Computed values

formula  space group  theory  remark  heat of formation [eV per atom]  experiment
GaAl2Sb3  Cmcm, No. 63  DFT (PBE)  -  0.10  -
RuCo2PdSi8  P4/mmm, No. 123  DFT (r2SCAN)  doubtful: it includes the strain energy of another functional's geometry  -0.32  -
Sc2Nb2Al3  P6/mmm, No. 191  DFT (PBEsol)  -  -0.39  -
NbTa2C3  P-3m1  rSCAN  doubtful: it includes the strain energy of another functional's geometry  -0.75  -
SrCuP  P63/mmc  DFT (PBE)  -  -0.84  -
molybdenum sulfide selenide  P-3m1, No. 164  rev-vdW-DF2  -  -0.85  -
InGaTe2  C2/m  vdW-DF-cx  doubtful: it includes the strain energy of another functional's geometry  -0.25  -
KLiNb2O6  R3  DFT (PBEsol)  doubtful: it includes the strain energy of another functional's geometry  -2.58  -
calcium disilicide  I4/mmm, No. 139  DFT (r2SCAN)  -  -0.14  CaSi2 (C12, R-3m): formation enthalpy -151 kJ/mol (298 K)
Ca3CoSi2O8  C2/c, No. 15  PBE+U  -  -3.11  -
BaSrTi2S6  P-6m2, No. 187  DFT (PBE)  -  -1.67  -
TaVC2  R-3m, No. 166  PET-OMat-S (machine-learned potential)  -  -0.52  -
HfNbRe2  C2/m, No. 12  DFT (PBEsol)  -  -0.14  -
AgCuIn  P3m1  DFT (LDA)  doubtful: it includes the strain energy of another functional's geometry  0.13  -
Ba4MnRe2O12  R-3m, No. 166  PBE+U  -  -2.74  -
wurtzite SiGe  -  DFT (r2SCAN)  doubtful: it includes the strain energy of another functional's geometry  0.04  -
GaPbTe  R-3m  rev-vdW-DF2  -  -0.02  -
K2TaNbO6  Amm2  DFT (PBEsol)  -  -2.68  -
In2AsSb  P3m1, No. 156  PET-MAD-S 1.6 (machine-learned potential)  -  -0.28  -
L21-TiNi2Al  -  DFT (r2SCAN)  -  -0.64  -
In5PAs4  Cm, No. 8  DFT (r2SCAN)  -  -0.39  -
HfVS4  P-4m2, No. 115  vdW-DF  -  -1.16  -
fluorite-type stannic oxide  Fm-3m, No. 225  DFT (PBE)  -  -1.39  SnO2 (rutile, P42/mnm): formation enthalpy -138.8 kcal/mol
Co4NbZrSi4  C2/m, No. 12  MACE-MPA-0 (machine-learned potential)  -  -0.69  -
CoCu  P4/nmm  DFT (PBEsol)  -  0.09  -
Pb4Ge3Sn  R3m, No. 160  SCAN  doubtful: it includes the strain energy of another functional's geometry  0.18  -
lanthanum scandate  P3m1, No. 156  DFT (PBE)  doubtful: it includes the strain energy of another functional's geometry  -3.30  -
PbSc2ZrO6  R32  TPSS  -  -2.89  -
Ba4Bi3  I-43d  DFT (r2SCAN)  -  -1.16  -
GaNbS2Se2  P2/m, No. 10  DFT (PBEsol)  doubtful: it includes the strain energy of another functional's geometry  -0.63  -
Fe2Pt2Ni  I4mm, No. 107  PET-OMat-S (machine-learned potential)  -  -0.08  -
Cu2GaScO4  P-3m1, No. 164  DFT (r2SCAN)  -  -2.02  -